Calculated properties

| formula | space group | theory | remark | energy of mixing ΔE_mix (reference states: Sr2ZnAsBi and Sr2ZnSbBi, both in space group Cmc21) [meV atom⁻¹] |
|---|---|---|---|---|
| Sr4Zn2SbAsBi2 | #8 | HSE06 | doubtful: it includes the strain energy of another functional's geometry | 8.195 |